At the AM05 level, hafnium germanate (space group Pmmn, no. 59) shows a calculated direct gap E_g,dir of 1.085 eV.
According to HSE, vacancy-ordered double perovskite cesium titanium(IV) chloride (lattice fixed to that of Cs2ZrCl6) has a calculated direct gap E_g,dir of 3.647 eV.
At the GGA-PBE level, potassium metaantimonate (space group R-3, no. 148) shows a calculated direct gap E_g,dir of 2.815 eV.
At the HSE06@PBE level, SrGe6N8 (space group Imm2, no. 44) shows a calculated direct gap E_g,dir of 4.574 eV.